MoSeTe3Zr [P3m1, trigonal], neutral zirconium-on-molybdenum antisite defect, 24 atoms per supercell, pure elements as reference by HSE06 hybrid DFT (remark: doubtful: it includes the strain energy of another functional's geometry) => formation energy E_f -1.2 eV
TaIrZn2 [F-43m] by MGGAC (remark: doubtful: the gap is so narrow that the bands may be inverted) => reciprocal of the direction-averaged inverse hole effective mass 0.544 mₑ
CoCu5Ni2 [Pm, monoclinic], neutral oxygen interstitial defect, 32 atoms per supercell, pure elements as reference by HSE06 hybrid DFT (remark: doubtful: it includes the strain energy of another functional's geometry) => formation energy E_f 0.9 eV
Mg2VNi9 [P4/mmm] by GAM => highest spin moment of any atom 0.465 Bohr magnetons